DFT-PBEsol gives the (100) surface of FePt3Ga in C2/c (8.7 Å film) an electronic density of states near the Fermi level (within about 0.2 eV) of 0.660 states/eV per atom, a degree of spin polarisation around EF of -24.84 % and a highest spin magnetic moment among all atomic sites of 3.195 Bohr magnetons.

r2SCAN+SOC gives the (010) surface of Zr2Pt2Ga in C2/c (11.2 Å film) a work function of 3.77 eV.

PBEsol+DMFT gives monoclinic Rh₂Ta in #12 a largest persistent d-electron local moment in the paramagnet of 0.078 Bohr magnetons, a largest unscreened (instantaneous) d-shell local moment of 1.249 Bohr magnetons and an effective mass enhancement of 1.119.

hybrid DFT (HSE06) predicts that S replacing O (S_O) (site 1 of 2) in tetragonal RuCaBa₂O₆ in #87 (x_S = 16.7%) (remark: not the ground state) has an electronic density of states near the Fermi level (within about 0.4 eV) of 0.072 states/eV per atom, a degree of spin polarisation around EF of -15.02 %, a total magnetic moment per cell of 2 Bohr magnetons and a highest spin magnetic moment among all atomic sites of 1.078 Bohr magnetons.

DFT-PBEsol gives orthorhombic Ga₂InMg₅ in #21 a cell volume per atom of 20.5 Å³ per atom.

OFR2 predicts that trigonal Ga₆PAs₂Sb₃ in #156 has a calculated HOMO-LUMO energy gap ΔEHL of 0.000 eV.

hybrid DFT (HSE06) gives a (100) slab of tetragonal Sn₂GaZr₅ in #140 (11.1 Å thick) an electronic density of states near the Fermi level (within about 0.2 eV) of 0.790 states/eV per atom.

hybrid DFT (HSE06) predicts that a (001) slab of triclinic CuCd₂P₂O₈ in #2 (19.5 Å thick) has an E_vac − E_CBM of 3.87 eV.

DFT (r2SCAN) gives a neutral vacancy on the Ba sublattice (V_Ba) (site 2 of 2) in hexagonal Ru₂ZrBa₃O₉ in #194 (30 atoms/cell) a mean outward displacement of first-shell atoms from the defect site of 0.027 Å and a maximum displacement of a host atom from its unrelaxed position of 0.144 Å.

HISS predicts that a neutral vacancy on the O sublattice (V_O) (site 1 of 5) in monoclinic CrCa₂PO₇ in #8 (33 atoms/cell) (remark: doubtful) has a calculated largest spacing between adjacent energy levels near the Fermi level of 1.154 eV.

r2SCAN+D3(BJ) predicts that Pb replacing Ga (Pb_Ga) in orthorhombic GaSBr in #31 (on 1 of 8 sublattice sites) has a substitution energy E_sub of 1.88 eV.

Stillinger-Weber (force field) predicts that monoclinic CdZn₁₅S₁₀Te₆ in #8 (pair in the close arrangement) has a pairwise interaction energy ΔE_int (positive = repulsive) of -0.003 eV.

MACE-MPA-0 (machine-learned potential) predicts that a neutral vacancy on the Ru sublattice (V_Ru) in cubic FeRu₂Ta in #225 (pure-element reservoirs, 32-atom supercell) has an E_f of 1.83 eV.

DFT (r2SCAN) predicts that neutral antisite La on the Ni sublattice (La_Ni) (site 3 of 3) in tetragonal GaNi₄La₂Si₃ in #115 (30 atoms/cell) has an electronic density of states near the Fermi level (within about 0.4 eV) of 0.598 states/eV per atom.

TASK gives tetragonal chromium nitride (CrN) in #139 an electronic density of states near the Fermi level (within about 0.4 eV) of 0.256 states/eV per atom and a highest spin magnetic moment among all atomic sites of 2.801 Bohr magnetons. Experiment gives CrN (NaCl type) an ordered moment of 2.4 μB (for Cr, low temperature, neutron diffraction).

DFT (r2SCAN) predicts that a (110) slab of tetragonal CaSrBa₂ in #99 (13.5 Å thick) has a surface energy σ of 0.38 J/m^2.

DFT (r2SCAN) gives a (001) slab of orthorhombic SrBa₃ in #63 (3.4 Å thick) (remark: doubtful) a work function of 2.19 eV.

rev-vdW-DF2 predicts that Sb replacing As (Sb_As) (site 2 of 2) in tetragonal La₈As₅P in #82 (x_Sb = 10%) has an electronic density of states near the Fermi level (within about 0.4 eV) of 0.816 states/eV per atom.

hybrid DFT (HSE06) gives the (100) surface of SrS3 in Aea2 (13.5 Å film) a calculated minimum direct band gap of 2.194 eV.

DFT (r2SCAN) gives monoclinic W₂TaHf₅C₈ in #10 a cell volume per atom of 11.7 Å³ per atom.

MACE-MPA-0 (machine-learned potential) predicts that a neutral vacancy on the Ti sublattice (V_Ti) (site 1 of 3) in rhombohedral Ga₂Ti₅C₃ in #166 (pure-element reservoirs, 40-atom supercell) has an E_f of 6.37 eV.

DFT (r2SCAN) gives Hf substituting for Y in Y4SiSb2 in I-42d (1 in 16) an electronic density of states near the Fermi level (within about 0.4 eV) of 0.758 states/eV per atom.

DFT-PBEsol gives Sn replacing Sb (Sn_Sb) (4-fold site) in trigonal Cu₂Mg₂Ba₃Sb₄ in #164 (on 1 of 16 sublattice sites) a substitution energy E_sub of 1.29 eV.

DFT-PBEsol gives a neutral Zr vacancy (13-fold site) in MgZr2Pt in P4mm (32-atom cell) an electronic density of states near the Fermi level (within about 0.4 eV) of 0.642 states/eV per atom.